Simulation summary

polar Pca2₁ Hf0.5Zr0.5O2 containing Lu on 12.5% of cation sites together with compensating O-site vacancies on 3.12% of O sites, σ = 0, one Hf14Zr14Lu4O62 SQS supercell, coherent polarization reversal with polar/spacer layer exchange by PBEsol (remark: not checked against measurements) -> polarization switching barrier 39.3 meV per formula unit, total energy change on polarization reversal with the dopant configuration frozen 36.4 meV per formula unit, P_s along c (ΔP/2) 41.8 μC/cm²
Sc-doped wurtzite GaN with Sc on 25% of cation sites, (0001) film under +2% biaxial strain, one quasirandom Ga36Sc12N48 supercell, lowest of the unconstrained polarization-reversal paths found, 48 f.u. reversed by r2SCAN (remark: not checked against measurements) -> polarization switching barrier 80.3 meV per formula unit
Y-doped wurtzite Al0.83Sc0.17N with Y on 4.17% of cation sites, zero stress, single Al38Sc8Y2N48 SQS, lowest-energy unconstrained switching path found, 48 f.u. reversed by r2SCAN (remark: not checked against measurements) -> polarization switching barrier 70.5 meV per formula unit
polar Pca2₁ ZrO2 containing Sr on 3.12% of cation sites together with compensating O-site vacancies on 1.56% of O sites, (001) layer under equibiaxial strain of -3%, one Zr31SrO63 special quasi-random cell, domain-wall-free switching through Pbcm with oxygen displaced across the cation layers by r²SCAN+rVV10 (remark: not checked against measurements) -> polarization switching barrier 98.1 meV per formula unit, total energy change on polarization reversal with the dopant configuration frozen -0.1 meV per formula unit, P_s along c (ΔP/2) 61.5 μC/cm²
Hf0.5Zr0.5O2 (Pca2₁) doped with Ti at 9.38% of the cation sublattice, stress-free, one Zr15Hf14Ti3O64 SQS, homogeneous ferroelectric reversal along the tetragonal-mediated path by PBEsol (remark: not checked against measurements) -> polarization switching barrier 54.7 meV per formula unit, total energy change on polarization reversal with the dopant configuration frozen 4.1 meV per formula unit, P_s along c (ΔP/2) 52.6 μC/cm²
wurtzite AlN with Ca on 8.33% of the cation sites and Si on 8.33% of the cation sites, (0001) film at +1% biaxial strain, one quasi-random Al40Ca4Si4N48 cell, lowest unconstrained path found for polarization reversal in 48 formula units by HSE06 on r²SCAN+rVV10 geometries (remark: not checked against measurements) -> polarization switching barrier 74.4 meV per formula unit
wurtzite GaN with Sr on 25% of the cation sites and Sn on 25% of the cation sites, stress-free, one quasi-random Ga24Sr12Sn12N48 cell, uniform polarization reversal through the layered hexagonal structure by PBEsol (remark: not checked against measurements; a structure has almost no gap, so the k-mesh may be too coarse; an electronic state is unsure) -> polarization switching barrier 255.0 meV per formula unit, total energy change on polarization reversal with the dopant configuration frozen -4.4 meV per formula unit
Gd-doped wurtzite GaN with Gd on 50% of cation sites, zero stress, single Ga24Gd24N48 SQS, lowest-energy unconstrained switching path found, 48 f.u. reversed by r²SCAN+rVV10 (remark: not checked against measurements) -> polarization switching barrier 42.9 meV per formula unit